Computed values

[rVV10] Ta₂WMoS₈ (space group #156), vanadium atom occupying a Ta lattice site (site 1 of 2), site fraction 1/6 (remark: doubtful: the cells may be in different spin or electronic states, so their differences needn't come from the stated change): substitution energy = 0.38 eV